DFT results

Formula	Symmetry	System	Functional	Result
Cs4RbCuO2Te	P4/mmm	shear strain of +3.38% between the [110] and [001] directions	DFT-r2SCAN	softest optical mode frequency at q = 0 (negative if unstable) 28.82 cm^-1
calcium cadmium germanide CaCdGe	P4/nmm	-	DFT-r2SCAN	mean density of states in a window of roughly ±0.2 eV centred on E_F 0.163 states/eV per atom